Computed values

* O3 Ta1 Zn1 (P1̄): the Bethe-Salpeter equation (on r²SCAN's bands) energy spacing from the lowest singlet exciton (S1) to the first nondark one 0.000 meV, E(first bright exciton) − E(S1) 0.000 meV